First-principles data

Calculations on Au substituting for Ag in Ag2CO3 [P21/m] (1 in 12) with r2SCAN (remark: doubtful: the result may have an error that comes from the set-up or the analysis) yield an average distance from the dopant site to its 3 nearest neighbors of 2.284 Å.

With r²SCAN+D3(BJ), we obtain for a bismuth-for-selenium substitution (BiSe) in trigonal Sn4NbS8Se2 [P-3m1, no. 164] (substitution level 1/6) (remark: doubtful: the cells may differ in a second way, such as a distortion that only some of them made, so their differences needn't come from the stated change) an average distance from the dopant site to its 3 nearest neighbors of 2.874 Å.